Simulation summary

CoTiSi (space group No. 129), neutral Co vacancy, simulation box of 24 atoms by DFT (r2SCAN) → average outward breathing displacement of the defect's nearest neighbours -0.031 Å, max. displacement of host atoms 0.125 Å
(001) Cu4YP2 surface (space group No. 136), film thickness 3.7 Å by DFT-PBEsol → work function Φ 3.75 eV